Substitutional In on the Si site at the Si-core 90° Shockley partial in SiC in F-43m (Burgers vector 1/6⟨112⟩, line along ⟨110⟩, glide plane (111), core structure: glide set, with the double-period reconstruction, one defect per 12.3 Å of line) was studied in HSE06 on r²SCAN geometries (remark: the same calculation in r2SCAN missed its lab check in Si), where its dislocation binding energy with the Fermi level at the middle of the band gap, positive if attractive, defect charge -1 in the bulk and +1 at the dislocation core equals 1.31 eV, its dislocation binding energy of the defect with charge +1, positive if attractive equals 3.04 eV and its dislocation binding energy of the defect with charge -1, positive if attractive equals 1.21 eV.